Computed values

When an O atom (bonded to 1 In, 1 Ga and 1 Zn; 3.02 Å from the defect) at interstitial H (charge +1; as a hydroxyl; nearest metals Ga at 2.5 Å, In at 2.6 Å, In at 2.8 Å, Zn at 2.8 Å and Ga at 2.8 Å) in amorphous InGaZnO4 is calculated with HSE06 on r²SCAN geometries (remark: such values missed their lab check; a learned potential made the glass), the electric quadrupole coupling constant C_Q of the O-17 nucleus is 4.51 MHz.